First-principles data

Task: estimate the DFT (r2SCAN) result for KAg3ZrSe4 (space group P-43m) (+1.6% uniaxial strain along [110], other dimensions held).
Answer: lowest optical phonon at the zone centre (negative if imaginary) 36.92 cm⁻¹

Task: estimate the DFT (r2SCAN) result for ordered SnSe0.5S1.5 (space group R-3m) (biaxially strained by +2.4% in the (0001) plane).
Answer: lowest optical phonon at the zone centre (negative if imaginary) 59.31 cm⁻¹